Formula  Space group  Theory  net magnetization [Bohr magnetons per atom]
Ba5Au2  C2/c, monoclinic  r²SCAN  0.07